According to r2SCAN+rVV10, Sn2SbSe3 (space group Immm) has a formation energy per atom of -0.3 eV/atom.
According to DFT-r2SCAN, PdCu4Zn (space group C2/m) has a formation energy per atom of -0.1 eV/atom.
According to r2SCAN+rVV10, TlPaCl6 (space group C2/m) has a formation energy per atom of -2.0 eV/atom.
According to r2SCAN+rVV10, Ba7Bi2AsO2 (space group I4/mmm) has a formation energy per atom of -1.7 eV/atom.
According to r2SCAN+rVV10, La4B2CI5 (space group C2/m) has a formation energy per atom of -1.3 eV/atom.
At the DFT-r2SCAN level, Nb2FeIr5 (space group Amm2) shows a formation energy per atom of -0.6 eV/atom.
At the r2SCAN+rVV10 level, Sn2TeI2 (space group R-3m) shows a formation energy per atom of -0.4 eV/atom.
At the DFT-r2SCAN level, Sr2CrPd3As4 (space group P-4m2) shows a formation energy per atom of -0.8 eV/atom.
At the DFT-r2SCAN level, Hf2TiAgC (space group P4/mmm) shows a formation energy per atom of -0.4 eV/atom.
At the DFT-r2SCAN level, Sr2Ag4Sn3Sb (space group P-4m2) shows a formation energy per atom of -0.4 eV/atom.
At the r2SCAN+rVV10 level, C16H13NO2 (space group P-1) shows a formation energy per atom of -0.1 eV/atom.
At the DFT-r2SCAN level, Zr2TiZn2 (space group Cmmm) shows a formation energy per atom of -0.2 eV/atom.